First-principles data

## thermal-mode ALD Rh on Rh(111) (precursor: RhCl3, co-reactant: B2H6), doses: 10 Pa for 2 s then 100 Pa for 10 s, with 5 s purges
a mean-field microkinetic model on rev-vdW-DF2 (worse than guessing on published processes) results
remark: this model missed its lab check; saturation is unsure, as dense layers rebuild the surface; unlimited, CVD-like growth from an endless supply of gas; growth may be false, as a reactant would probably just condense
net areal density of Rh atoms added per cycle at 400 °C: 110 atoms/nm²